Calculated properties

Crystal & System & Theory & Remark & Result \\
\hline
methylated a-SiO$_{2}$ (SiOCH model) with 2.8 Si-CH$_{3}$ and 1.4 OH per nm² & reaction GeH4 → GeH3* + H* (with the H going to the surface's O, opening one of the surface's Si-O bonds), 1.45 nm² surface unit cell & optB88-vdW//r2SCAN+rVV10 & r2SCAN+rVV10 missed its lab check on barriers; a lower path may exist; one patch of a glass that a learned potential made; the slab may have a lower form & surface reaction barrier starting from the adsorbed state 2.77 eV; E$_{TS}$ − E(separated reactants) 2.35 eV \\
clean Co(0001) & reaction Hf(NO3)4 → HfN4O12* (with its ring open), 0.84 nm² surface unit cell & r2SCAN+rVV10 & this method missed its lab check on barriers; a lower path may exist; a lower, reacted state exists & surface reaction barrier starting from the adsorbed state 0.03 eV \\
Si(111), with one H on each top Si atom & etch step (*Si)GeH(OH)2 + H2O(g) → *SiH + GeH(OH)3(g) (H2O breaking the last Ge-Si back bond), 1.15 nm² cell & r2SCAN+rVV10 & this method missed its lab check on barriers & E(TS) − E(adsorbed state) 1.76 eV; transition-state energy vs. reactants at infinite separation 1.34 eV; energy barrier of the back reaction from the adsorbed products 1.46 eV \\
amorphous HfO2 with 6.7 OH per nm² & reaction O-H* + SiMe2(NMe2)2 → O-SiMe2(NMe2)* + HNMe2 (SiMe2(NMe2)2 = bis(dimethylamino)dimethylsilane), 1.19 nm² cell & ωB97M-V//r2SCAN+rVV10 & r2SCAN+rVV10 missed its lab check on barriers; one patch of a glass that a learned potential made & surface reaction barrier starting from the adsorbed state 0.82 eV; E$_{TS}$ − E(separated reactants) -0.57 eV \\
hydroxylated monoclinic ZrO$_{2}$(-111) with 4.5 bridging OH nm⁻² & reaction Ru(chd)(CO)3 → RuC9H8O3* (in which its C bonds to the surface's O; Ru(chd)(CO)3 = tricarbonyl(1,3-cyclohexadiene)ruthenium), 1.33 nm² surface unit cell & r2SCAN+rVV10 & this method missed its lab check on barriers & surface reaction barrier starting from the adsorbed state 0.84 eV; E$_{TS}$ − E(separated reactants) -0.05 eV \\
model native oxide of Cu: Cu$_{2}$O(100), bridging OH coverage 5.6 per nm² & reaction Ru(PhEt)(Et-chd) → C16H21Ru* + H* (by C-H scission; Ru(PhEt)(Et-chd) = (1-ethyl-1,4-cyclohexadiene)(ethylbenzene)ruthenium), 1.43 nm² surface unit cell & HSE06-D3(BJ)//r2SCAN+rVV10 & r2SCAN+rVV10 missed its lab check on barriers; a lower path may exist; crowded by its periodic images & surface reaction barrier starting from the adsorbed state 1.79 eV; E$_{TS}$ − E(separated reactants) 0.44 eV \\
otherwise H-passivated 4H-SiC(11-20) & reaction PH2* → PH* + H* (decomposition of an adsorbed fragment; the group's H moves to a surface C atom that is bonded to its site) at two bonded surface atoms (Si-PH2 and bare C), surface cell area 1.07 nm² & HSE06-D3(BJ)//r2SCAN+rVV10 & r2SCAN+rVV10 missed its lab check on barriers & activation energy E$_{a}$ 1.01 eV; backward reaction barrier 1.91 eV \\
bare α-Al2O3(0001) & ligand transfer O* + BBr3 → O-BBr2* + Br*, which hands Br to a top Al atom (originally bonded to 3 O), 1.37 nm² cell & rev-vdW-DF2//r2SCAN+rVV10 & not checked against measurements & E(TS) − E(adsorbed state) 0.12 eV; transition-state energy vs. reactants at infinite separation -0.59 eV; backward reaction barrier 2.56 eV; max_(i<j) (E$_{j}$ − E$_{i}$) along the reaction path 0.12 eV \\
Ge(100)-(2×1), with one H on each dimer atom & etch step (*Ge)2(*GeH)GeH + HF(g) + NH3(g) → (*Ge)2(*GeH)GeF + H2(g) + NH3(g) (HF replacing H, with NH3 as the proton's relay), 1.28 nm² cell & HSE06-D3(BJ)//r2SCAN+rVV10 with a ωB97M-V cluster correction & r2SCAN+rVV10 missed its lab check on barriers & E$_{act}$ (adsorbed reactants → TS) 1.49 eV; relative TS energy (separated reactants = 0) 0.60 eV; energy barrier for the back reaction from the adsorbed product complex 1.37 eV \\
clean W(110) & reaction ZrCp(NMe2)3 → Zr(C5H5)(NMe2)2* + NMe2* (ZrCp(NMe2)3 = (cyclopentadienyl)tris(dimethylamido)zirconium), 1.13 nm² surface unit cell & rev-vdW-DF2//r2SCAN+rVV10 & r2SCAN+rVV10 missed its lab check on barriers; crowded by its periodic images; the adsorbed molecule has a nearly broken bond & surface reaction barrier starting from the adsorbed state 0.99 eV \\
chlorine-terminated Si(001)-2×1 surface & reaction SiCl2(g) + Cl* → SiCl3* (insertion in a surface bond) at a surface Ge atom next to Ge, surface cell area 2.36 nm² & ωB97M-V//r2SCAN+rVV10 & not checked against measurements & barrier height referenced to the adsorbed state 0.38 eV; saddle-point energy relative to the separated reactants 0.04 eV; backward reaction barrier 1.95 eV; ΔE‡_overall, largest rise from any state to a subsequent one 0.38 eV \\
ZrSiO$_{4}$ (amorphous) & reaction Si-O + H2O → Si-OH + H-O of one molecule with one Si-O bond, single typical site, bond length 1.64 Å, target Si coordination: 4 O, leaving O coordination: 1 Si and 2 Zr, angles to the bond at O: 113°, 132° & r2SCAN+rVV10 & barely checked against measurements; a learned potential made the glass; other bonds change too; probably about 0.2 eV too low, to judge by coupled cluster on molecules; the search is unsure in glasses with a metal; the highest of 3 saddles; the H passes by way of another atom; includes the molecule's move from another atom, where it may react more easily; a higher saddle may lie on the way & activation energy E$_{a}$ from the lowest-energy pre-reaction state at the bond 2.08 eV \\
amorphous Si3N4 with 4.3 NH2 and 4.3 NH per nm², carrying the product of Ru(tmm)(CO)3 → Ru(tmm)(CO)2* + CO & reaction Ru(tmm)(CO)2* + H2 → Ru(tmm)(CO)(H2)* + CO, 1.16 nm² surface unit cell & HSE06-D3(BJ)//r2SCAN+rVV10 & not checked against measurements; a lower path may exist; its edge-sharing tetrahedra may be unusually reactive; one patch of a glass that a learned potential made; the slab has a lower form & surface reaction barrier starting from the adsorbed state 2.01 eV; E$_{TS}$ − E(separated reactants) 1.90 eV \\
F-covered Ru(0001) (1.0 F atoms per nm² on the terrace) & etch step *RuO2 + *F → RuO2F(g) (the Ru is an adatom, and takes F from the terrace), surface unit cell of 1.01 nm² & RPBE//r2SCAN+rVV10 & not checked against measurements; a higher saddle may lie on the way; a structure isn't fully relaxed; its electronic state is in doubt & energy barrier 0.36 eV; energy barrier of the back reaction from the adsorbed products 0.85 eV \\
ZrF$_{4}$(100) in the β phase & ligand transfer F* + Sn(acac)2 → acac* + SnF(acac), which hands acac to a top Zr atom (originally bonded to 6 F), surface unit cell of 1.54 nm² & rev-vdW-DF2//r2SCAN+rVV10 & r2SCAN+rVV10 missed its lab check on barriers; a lower path may exist & E(TS) − E(adsorbed state) 0.02 eV; transition-state energy vs. reactants at infinite separation -1.47 eV; energy barrier of the back reaction from the adsorbed products 0.94 eV; E$_{a}$,overall (largest rise from any state to a later one, incl. desorption) 1.36 eV \\
clean Mo(110) & reaction Cl* + H* → HCl (ligand's removal by adsorbed hydrogen; following HCl → Cl* + H*), surface cell area 1.12 nm² & r2SCAN+rVV10 & not checked against measurements; no saddle was found & activation energy E$_{a}$ 3.11 eV \\